orthorhombic HfNbSi₄Ti₂ (space group Pmm2) / PET-MAD-S 1.6 (machine-learned potential) / average volume per atom 15.7 Å³ per atom
trigonal ordered MoSe₀.₅Te₁.₅ (space group P3m1) / DFT-PBE (remark: doubtful: it includes the strain energy of another functional's geometry) / formation energy per atom -0.29 eV/atom
cubic CMg₃Te (space group Pm3̄m), -0.8% biaxial strain in the (001) plane / PBE0@PBE / computed smallest valence-to-conduction band gap at the same k-point 1.988 eV
CuAu-type In₀.₅Ga₀.₅As / revPBE / average volume per atom 27.2 Å³ per atom